First-principles data

At the WC level, CaAgZn2 (space group R3m) shows a formation energy per atom of -0.21 eV atom⁻¹.
At the DFT-LDA level, MnCo2Pb3 (space group Cmmm) (remark: doubtful: it includes the strain energy of another functional's geometry) shows a formation energy per atom of 0.43 eV atom⁻¹.
At the WC level, GaInAsP (space group I2_12_12_1, no. 24) shows a formation energy per atom of -0.27 eV atom⁻¹.
According to r²SCAN, ZnBaSi (space group P-6m2, no. 187) has a formation energy per atom of -0.46 eV atom⁻¹.